Task: estimate the a fit to the RPA's screening (on r²SCAN's bands) result for Li1 P1 Zn1 (F-43m).
Answer: screening parameter μ 1.24 Å⁻¹